r2SCAN meta-GGA gives Ca3Mg3Ga8 [Immm] a L* (CIELAB colour) of 82, an a* of 0.00, a b* value of -4 and a colour coordinate C* (CIELAB) of 4.

r2SCAN+rVV10 gives As1 Bi2 La4 Sb1 [P2/m] a L* (CIELAB colour) of 66, an a* of -1, a b* value of -5 and a colour coordinate C* (CIELAB) of 5.